First-principles data

ordered Ta1.5Nb0.5O5 [Cm]; HSE06 (remark: doubtful); harmonic average of the effective mass of holes over crystal directions 2.054 mₑ
Ag2ZnAsSeS3 [P1]; r²SCAN; lattice constant a 5.837 Å; b-axis length 5.915 Å; c 6.657 Å; mass density 4.814 g/cm^3; mean nearest-neighbor separation 2.385 Å